First-principles data

Ag2MgSiS4 [I-42m]
functional: r2SCAN+U, scaled to measurement
photoluminescence (PL) emission energy of divalent manganese from r2SCAN with a Hubbard U correction: 2.08 eV